DFT results

Formula  Space group  Method  Incompressibility [GPa]
BeCu2GeSe2Te2  No. 5  DFT-PBEsol  65
C6MoSi4W  No. 156  DFT-PBEsol  228
LaSiZn  No. 129  HISS  55
InGe2Sb  I-42d  DFT-PBEsol  49